Simulation summary

Formula  Space group  Case  Method  Result
Sn$_2$GeSi$_5$  R3m  -  r²SCAN+SOC  volume 23.8 Å³ per atom
VNiGa  I4mm  using the VRuGa cell parameters  DFT-LDA  density of states within about 0.2 eV of the Fermi level 1.038 states/eV per atom; mean Fermi velocity 2.567 10⁵ m/s
Li$_4$NI  P4/nmm  -  DFT-LDA  volume 19.2 Å³ per atom
AuLi4  I4/mmm  on the lattice of AuMg4  r2SCAN meta-GGA  mean distance to the nearest neighbour 2.867 Å; mean distance from the Li site to its first shell of neighbours 3.203 Å
Cu2InGaSeTe3  P1  at 6 GPa  TASK  computed smallest direct gap 1.246 eV
MgAg$_2$SiTe$_4$  I$\bar{4}$  -  DFT (PBEsol)  energy of formation -0.22 eV per atom
BaYAgSe3  Cmcm  -  HSE06 hybrid DFT  energy of formation -1.78 eV per atom
Zr3In  Pmmm  -  DFT-LDA  density of states within about 0.2 eV of the Fermi level 1.159 states/eV per atom
ZrCuIn5  P4/mmm  -  HSE06 hybrid DFT  density of states within about 0.2 eV of the Fermi level 0.431 states/eV per atom
ScInN$_2$  P3m1  -  PET-OMat-S (machine-learned potential)  volume 15.3 Å³ per atom
Hg3Zn2Te5  I-4m2  -  HSE06 hybrid DFT  mean electron mass 0.05 electron masses
NbPt2Se4Te2  C2/m  -  optPBE-vdW  volume 25.8 Å³ per atom